Crystal, Case, Method, Remark, "Integrated IR absorption intensity per cell, polarised along the surface normal [km/mol]"
α-cristobalite SiO2(101) with a single-silanol density of 4.9 nm⁻², "band of the O-H stretch of weakly hydrogen-bonded OH bonded to Si (4 modes per cell) at the reacting site before the step O-MoOCl3* + H → O-MoOCl2* + HCl (earlier: MoOCl4 binds at O-H and loses Cl as HCl), cell area 1.6 nm²", r2SCAN+rVV10, not checked against measurements, 120
fully passivated Si(100)-2×1 with one NH2 on each dimer atom along one side of the row and one H on each along the other, "band of the antisymmetric N-H stretch of weakly hydrogen-bonded NH2 bonded to Si (one mode per cell) at the reacting site after the step N-H* + SiMe3(NMe2) → N-SiMe3* + HNMe2, cell area 1.2 nm²", r2SCAN+rVV10, not checked against measurements; the product may have lower forms, 5.6